Computed values

* rubidium scandium fluoride RbScF4 (P4/mbm): r2SCAN+rVV10 mean atomic volume 16 A^3/atom
* Na2Ba2OTe2 (I4/mmm): HSE06 mean atomic volume 33 A^3/atom
* lanthanum beryllium hydride LaBe2H7 (R-3): HSE06 calculated band gap 4.0 eV
* HfFe5 (P63mc): r²SCAN mass per unit volume 9.46 g cm⁻³, ΔE vs. competing phases 19 meV/atom, atomisation energy per atom 5.06 eV atom⁻¹, DOS(E_F) 0.31 per eV per atom
* cesium rubidium oxide CsRb5O3 (Amm2): HSE06 calculated direct gap E_g^dir 2.86 eV
* Nb2NiB2 (P4/mbm): r²SCAN E_form -0.6 eV atom⁻¹
* NbS2Cl2 (C2/m): HSE06+D3 magnetic moment per atom 0.0 μB/atom
* Cs2Ca(TeO3)2 (R-3m): r²SCAN E_form -1.8 eV atom⁻¹